Within RPBE on rescaled r2SCAN geometries, the F–vacancy complex in Ir (Fm-3m, cubic) (remark: not checked against measurements) is found to have a log₁₀(N_vac/N_host) for a trapped F fraction of 0.5 at T = 100 °C of -55.2, a log₁₀(N_vac/N_host) for a trapped F fraction of 0.5 at T = 400 °C of -31.3 and a log₁₀(N_vac/N_host) for a trapped F fraction of 0.5 at T = 800 °C of -20.3.
Within PBEsol on rescaled r2SCAN geometries, fluorine trapped by the cobalt vacancy in AlCo (Pm-3m, cubic) (remark: not checked against measurements; run without spin, though r2SCAN would give the crystal moments) is found to have a log₁₀(N_vac/N_host) for a trapped F fraction of 0.5 at T = 100 °C of -37.5, a log₁₀(N_vac/N_host) for a trapped F fraction of 0.5 at T = 400 °C of -21.2 and a log₁₀(N_vac/N_host) for a trapped F fraction of 0.5 at T = 800 °C of -13.7.